compound  symmetry  theory  remark  result
Zn2SnGeP4  No. 82  r2SCAN  -  density ρ 4.360 g/cc; ⟨dNN⟩ 2.372 Å; unit cell dimension a 5.548 Å; length of lattice vector c 11.04 Å; average of the 4 shortest interatomic distances from the Zn site 2.374 Å
LaCoSi2  No. 63  SevenNet-0 (machine-learned potential)  without LO-TO splitting  highest-frequency Γ mode without LO–TO splitting 364 cm⁻¹